Simulation summary

monoclinic ZrO2 [P21/c], Ir on Zr's site, charge 0, spin 1/2, about C1 symmetry, nucleus: O with 1 Ir at 1.98 Å and 2 Zr at 2.08 to 2.11 Å, 1.98 Å from the atom with the most spin
functional: r²SCAN on HSE06 geometries
remark: in a test radical the isotropic part was over 25% off the all-electron value
isotropic ¹⁷O hyperfine coupling a: -3.72 MHz
axial ¹⁷O hyperfine coupling b (A∥ = a + 2b): -4.68 MHz

monoclinic hafnia [P2<sub>1</sub>/c, monoclinic], (Ti<sub>Hf</sub> + Zr<sub>Hf</sub>) complex, charge -1, spin 1/2, about C1 symmetry, nucleus: O with 2 Hf at 2.00 to 2.09 Å and 1 Ti at 2.05 Å, 2.05 Å from the atom with the most spin
functional: r²SCAN on HSE06 geometries
remark: in a test radical the isotropic part was over 25% off the all-electron value
isotropic ¹⁷O hyperfine coupling a: 2.25 MHz
axial ¹⁷O hyperfine coupling b (A∥ = a + 2b): -1.90 MHz

α-aluminum oxide, Ir<sub>Al</sub>, charge -3, spin 1/2, about C1 symmetry, nucleus: O with 4 Al at 1.84 to 2.02 Å, 2.76 Å from the atom with the most spin
functional: DD-PBE0 on HSE06 geometries
remark: this charge is never the stable one
isotropic ¹⁷O hyperfine coupling a: -77.9 MHz
axial ¹⁷O hyperfine coupling b (A∥ = a + 2b): -9.32 MHz
quadrupole coupling eQVzz/h of ¹⁷O: 2.31 MHz
net spin on the atom (in its Voronoi cell): 0.079 electrons